compound & space group & case & functional & E$_{vac}$ − E$_{VBM}$ [eV] \\
\hline
monoclinic Sr$_{2}$Sn(OH)$_{8}$ & P2$_{1}$/c, #14 & (100) face & r2SCAN+rVV10 & 5.72 \\
rhombohedral TlBiSe$_{2}$ (thallium bismuth selenide) & R$\bar{3}$m, #166 & (0001) face & r2SCAN+rVV10 & 4.32 \\
monoclinic MnVOF$_{5}$·4H$_{2}$O & P2$_{1}$, #4 & (001) face & r2SCAN+U+rVV10 & 6.61 \\
farringtonite (magnesium phosphate) & - & (011) face & r2SCAN & 7.22 \\
KAlH4 & P4/mmm & (001) surface & r2SCAN & 2.96 \\
hexagonal Sr$_{3}$SbBO$_{3}$ & P6$_{3}$/mmc, #194 & (11$\bar{2}$8) face & r2SCAN & 3.24 \\
Na4LiF5 & Immm & (010) surface & r2SCAN & 7.12 \\
O3-NaScO$_{2}$ & - & (10$\bar{1}$4) face & r2SCAN & 5.00 \\
tetragonal Cs$_{3}$SiF$_{7}$ & P4/mbm, #127 & (100) face & r2SCAN & 6.01 \\
hexagonal MgInCl$_{3}$ & P6$_{3}$/mmc, #194 & (10$\bar{1}$0) face & r2SCAN+rVV10 & 6.81 \\
triclinic Li$_{2}$Mn$_{3}$O$_{7}$ & P$\bar{1}$, #2 & (1$\bar{1}$0) face & r2SCAN & 5.45 \\
tetragonal Cs$_{2}$CoF$_{5}$ & P4/mmm, #123 & (100) face & r2SCAN & 4.51 \\
fluorite-type strontium chloride & - & (111) face & r2SCAN & 7.57 \\
trigonal ZnMnS$_{2}$ & P3m1, #156 & (11$\bar{2}$0) face & r2SCAN & 5.96 \\
Gd2S3-type scandium oxide & Pnma, #62 & (100) face & r2SCAN & 6.90 \\
triclinic ScSeS & P$\bar{1}$, #2 & (011) face & r2SCAN+rVV10 & 6.19 \\
orthorhombic magnesium tin nitride & - & (120) face & r2SCAN & 4.67 \\
rhombohedral aluminum carbide & - & (0001) face & r2SCAN & 4.13 \\
orthorhombic HfTiO$_{4}$ (hafnium titanate) & P2$_{1}$2$_{1}$2, #18 & (102) face & r2SCAN & 7.84 \\